DFT results

Q: What does DFT-PBEsol give for the (110) facet of GeSiO4 (space group C222_1) (film thickness 5.0 Å)?
A: The mean distance to the nearest neighbour is 1.662 Å, the distance between the film's outermost nuclei is 2.353 Å and the shortest distance between two atoms is 1.628 Å.

Task: estimate the DFT-PBEsol result for the (100) surface of Mg2Hg (space group Pnma) (9.2 Å film).
Answer: mean distance to the nearest neighbour 2.883 Å, distance between the film's outermost nuclei 7.835 Å and shortest distance between two atoms 2.813 Å

Q: What does DFT-PBEsol give for the (110) facet of β-CoAl (film thickness 10.0 Å)?
A: The mean distance to the nearest neighbour is 2.422 Å, the distance between the film's outermost nuclei is 8.232 Å and the shortest distance between two atoms is 2.380 Å.

Task: estimate the PBE+D3(BJ) result for a sheet of TaWS4 (space group Cm) (4 layers).
Answer: mean distance to the nearest neighbour 2.423 Å, height between the outermost atoms 20.95 Å and mean spacing of the layers 5.930 Å